{"formula": "monoclinic Sc6Ga3YN10", "sg": "Pm, No. 6", "xc": "TPSS", "remark": "doubtful: it includes the strain energy of another functional's geometry", "mixing energy relative to Y2Sc3N5 and Ga2Sc3N5 in the C2/m structure [meV per atom]": 28.81}
{"formula": "Y3GaSc6N10", "sg": "Pm", "xc": "GGA-PBEsol", "mixing energy relative to Y2Sc3N5 and Ga2Sc3N5 in the C2/m structure [meV per atom]": 22.54}